Computed values

| compound | system | theory | minimum center–ligand bond length r(W–C) [Å] | longest W(center)–C(ligand) distance [Å] | center–ligand internuclear distance R(W–O) [Å] | smallest C–W–C valence angle [deg] | maximum C-W-C angle [deg] | θ_min(C–W–O) [deg] |
|---|---|---|---|---|---|---|---|---|
| gaseous W(CO)4(thf)⁺ | doublet, cation of: tetracarbonyl(tetrahydrofuran)tungsten | ωB97X-D3(BJ) | 2.016 | 2.070 | 2.117 | 87 | 178 | 91 |